First-principles data

| Crystal | Case | Functional | Remark | Solute segregation energy to the energetically preferred site from a substitutional site in bulk WSi2 (negative if bound) [eV] |
|---|---|---|---|---|
| S_Si substitutional defect at the (114) symmetric [1-10]-tilt grain boundary in C11b WSi2 | 1 solute atom per 0.82 nm² | r²SCAN | not checked against measurements | -1.58 |